Computed values

PET-OMAD-S (machine-learned potential) predicts that TaP in P-6m2 has an elastic constant C44 of 191.1 GPa, a Poisson's ratio (Hill average) of 0.261, a longitudinal speed of sound in a polycrystal of 5.532 km/s, a transverse speed of sound in a polycrystal of 3.146 km/s and an elastic Debye temperature of 418.0 K.
PET-OMAD-S (machine-learned potential) gives B2AlP2Sb in P3m1 an elastic constant C44 of 56.70 GPa, a Poisson's ratio (Hill average) of 0.255, a Vickers hardness (empirical estimate) of 9.309 GPa, a longitudinal speed of sound in a polycrystal of 6.938 km/s, a transverse speed of sound in a polycrystal of 3.978 km/s and an elastic Debye temperature of 516.8 K.
GGA-PBEsol predicts that AgMo in P4/nmm has a calculated band gap of 0.00 eV.
MACE-MPA-0 (machine-learned potential) predicts that SrHgO2 in R-3m (biaxially strained by +1.5% in the (0001) plane, cell otherwise fixed) has an energy relative to the unstrained cell of 3.140 meV/atom and a mean in-plane stress, positive in tension of 1.530 GPa.